Computed values

formula, space group, system, method, result
Te2Se, P63mc, -, "a photovoltaic cell's simulation (drift-diffusion, with HSE06's gap and AMSET on r2SCAN's bands)", monochromatic cell efficiency η at 520 nm 2.6 %; PV cell fill factor under monochromatic laser light at 520 nm 46 %; zero-bias spectral responsivity (SR) at a laser wavelength of 520 nm 419 mA/W; open-circuit voltage (VOC) at a laser wavelength of 520 nm 0.14 V
ZnGa2SnN4, Pmn21, "light: 520, lifetime: 1, gap: HSE06, bands: semilocal", "a photovoltaic cell's simulation (drift-diffusion, with HSE06's gap and AMSET on r2SCAN's bands)", monochromatic cell efficiency η at 520 nm 59.9 %; open-circuit voltage (VOC) at a laser wavelength of 520 nm 1.66 V; zero-bias spectral responsivity (SR) at a laser wavelength of 520 nm 409 mA/W; PV cell fill factor under monochromatic laser light at 520 nm 88 %
wurtzite ZnSe, P63mc, "light: 520, lifetime: 1, gap: HSE06, bands: semilocal", "a photovoltaic cell's simulation (drift-diffusion, with HSE06's gap and AMSET on r2SCAN's bands)", monochromatic cell efficiency η at 520 nm 61.2 %; open-circuit voltage (VOC) at a laser wavelength of 520 nm 1.82 V; zero-bias spectral responsivity (SR) at a laser wavelength of 520 nm 403 mA/W; PV cell fill factor under monochromatic laser light at 520 nm 84 %